Calculations on a C atom (in C7H9O2Si; bonded to H and 2 C; one of 5 alike) of the adsorbed product of the step O-SiPh(OMe)2* + H2O → O-SiPh(OH)(OMe)* + MeOH (earlier: SiPh(OMe)3 binds at O-H and loses OMe as MeOH) on SiO2 (amorphous, 4.1 surface OH per nm²) (θ = 0.69 nm⁻²) with r2SCAN+rVV10 (remark: one small patch, and a learned potential made the glass; the surface is metastable, as it has a lower form; the product may have lower forms) yield a bond distance R(C–H) of 1.08 Å, a d(C–C) of 1.39 Å and a height above the topmost non-hydrogen atom of the adsorbate-free surface of -1.1 Å.